Relaxed structures from a DFT study of the gas-phase protolysis Ru(EtCp)(dmpd) + HI → Ru(dmpd)I + EtCpH; EtCpH: 1-ethylcyclopentadiene, dmpd: 2,4-dimethylpentadienyl

They can include metastable forms and fragments. Learned potentials proposed many of the starting structures.

A free molecule (7 C, 11 H, 1 I and 1 Ru atoms, singlet), relaxed in ωB97X-D3(BJ):
20
pbc="F F F"
Ru -1.227 0.36 0.088
C -0.348 0.557 -1.758
H -0.294 -0.377 -2.322
H -0.694 1.401 -2.367
C 0.625 0.899 -0.751
C 1.202 2.294 -0.69
H 2.076 2.367 -1.357
H 0.461 3.031 -1.038
H 1.518 2.569 0.327
C 0.901 0.007 0.33
H 1.541 0.4 1.126
C 0.126 -1.146 0.659
C -0.883 -1.638 -0.243
H -1.605 -2.33 0.208
H -0.661 -1.88 -1.285
C 0.228 -1.696 2.064
H 0.865 -2.596 2.067
H 0.656 -0.966 2.766
H -0.765 -1.996 2.431
I -3.723 0.737 -0.255

The products' complex (14 C, 21 H, 1 I and 1 Ru atoms, singlet), relaxed in ωB97X-D3(BJ):
37
pbc="F F F"
Ru 0.288 -0.278 -0.644
C -1.304 -1.772 -0.902
H -1.1 -2.268 -1.848
H -2.346 -1.461 -0.785
C -0.603 -2.069 0.286
C -1.341 -2.099 1.606
H -2.172 -1.38 1.602
H -1.773 -3.102 1.753
H -0.686 -1.884 2.463
C 0.827 -2.161 0.325
H 1.266 -2.258 1.323
C 1.757 -1.903 -0.737
C 1.317 -1.616 -2.046
H 2.058 -1.185 -2.724
H 0.549 -2.201 -2.547
C 3.218 -1.747 -0.381
H 3.766 -2.653 -0.686
H 3.656 -0.896 -0.923
H 3.377 -1.602 0.697
C -2.494 3.104 1.03
H -2.072 3.179 2.045
H -3.586 3.232 1.105
H -2.1 3.946 0.44
C -2.144 1.762 0.378
H -2.584 0.933 0.957
H -2.581 1.711 -0.632
C -0.661 1.549 0.257
C 0.141 0.86 1.196
H -0.203 0.36 2.101
C 1.493 0.873 0.698
H 2.353 0.409 1.179
C 1.472 1.575 -0.537
H 2.366 1.764 -1.134
C 0.262 2.497 -0.509
H 0.455 3.429 0.061
I -0.756 0.59 -2.967
H -0.119 2.765 -1.5
